DFT results

GaAs (space group F-43m), Sb on Ga's site at the intrinsic stacking fault on (111), charge 0, relative to its site in the bulk | r²SCAN (VASP) (remark: not checked against measurements) | site energy ΔE in a hexagonal (h) stacking environment, 0.4 Å from the centre of the planar defect towards the cation-terminated face -0.264 eV | site energy at 2.9 Å from the fault center toward the anion face (hexagonal stacking) -0.055 eV | site energy at 3.7 Å from the fault center toward the cation face (cubic stacking) -0.178 eV | site energy at 10.2 Å from the fault center toward the cation face (cubic stacking) -0.009 eV
Ge (germanium) (space group Fd-3m), interstitial argon at an intrinsic stacking fault on the (111) plane, charge state 0, relative to its most stable bulk site | PBEsol on rescaled r²SCAN geometries (VASP) (remark: not checked against measurements) | site energy at 1.6 Å from the fault center with 6 Ge neighbors -1.275 eV
SiC (space group P63mc), Zr on Si's site at the quadruple Shockley stacking fault (4,4) on (0001), 4H polytype, Zhdanov numbers counted towards the Si face, charge 0, relative to its cubic site in the bulk | HSE06 on r²SCAN geometries (VASP) (remark: not checked against measurements) | site energy at 0.9 Å from the fault center toward the anion face (hexagonal stacking) 0.241 eV | site energy at 1.6 Å from the fault center toward the cation face (cubic stacking) 0.012 eV
GaP (gallium(III) phosphide) (space group F-43m), S substituting for P at the (110) antiphase boundary, laterally shifted from the ideal geometry, q = +1, referenced to the corresponding bulk site | PBEsol on rescaled r²SCAN geometries (VASP) (remark: not checked against measurements) | relative energy of the site adjacent to 1 P and 3 Ga atoms at a distance of 1.0 Å from the middle of the fault 0.519 eV | site energy at 2.9 Å from the fault center with 4 Ga neighbors -0.059 eV
Si (space group Fd-3m), Sc on Si's site at the intrinsic stacking fault on (111), charge -1, relative to its site in the bulk | PBEsol on rescaled r²SCAN geometries (VASP) (remark: not checked against measurements) | segregation energy in a hexagonally stacked layer 0.4 Å from the fault centre -0.137 eV | segregation energy in a hexagonally stacked layer 2.8 Å from the fault centre -0.054 eV
Al (aluminum) (space group Fm-3m), Be substituting for Al at the (111) coherent twin boundary, relative to the bulk site | PBEsol on rescaled r²SCAN geometries (VASP) (remark: not checked against measurements) | segregation energy in a hexagonally stacked layer 0.0 Å from the fault centre 0.038 eV | segregation energy in a cubic-stacked layer 2.3 Å from the fault centre 0.016 eV | segregation energy in a cubic-stacked layer 4.6 Å from the fault centre -0.011 eV